Calculated properties

| Crystal | Symmetry | Method | Remark | Result |
|---|---|---|---|---|
| BaZn2Ge2 | I4/mmm | r2SCAN | - | permittivity at 633 nm (ε1) 5.5; permittivity at 633 nm (ε2) 24 |
| MnFeIr$_{6}$ | P4/mmm, no. 123 | r2SCAN | - | permittivity at 633 nm (ε1) -15; permittivity at 633 nm (ε2) 39 |
| PrTmS$_{3}$ | P2$_{1}$/m, no. 11 | HSE06 | 4f levels left out | calculated band gap 1.4 eV |
| HfCrCo$_{4}$ | F$\bar{4}$3m, no. 216 | r2SCAN | - | reflectance (450 nm) 57 %; reflectance (550 nm) 60 %; reflectance (633 nm) 60 %; reflectance (650 nm) 60 % |
| Sr$_{2}$GaMoO$_{6}$ | P2$_{1}$/c, no. 14 | r2SCAN+U | - | mean spins with what they induce (Mo) 1 μB |
| KBaPSe$_{4}$ | Pnma, no. 62 | r2SCAN+rVV10 | - | band centre from the valence band top (filled shells, Se 4p) -2.05 eV |
| Be2(BO3)I | R-3c | r2SCAN | - | electron density of states mass 1.6 m_e; effective density of conduction states at 300 K 5.3e+19 per cm³; distance to the next conduction band 0.00 eV; hole mass 1.9 m_e; hole density of states mass 2.6 m_e; effective density of valence states at 300 K 1.1e+20 per cm³ |
| Rb3Dy3TeS8 | R-3m | HSE06 | 4f levels left out | calculated least direct gap 2.64 eV; calculated band gap with spin-orbit coupling 2.43 eV; calculated least direct gap with spin-orbit coupling 2.57 eV |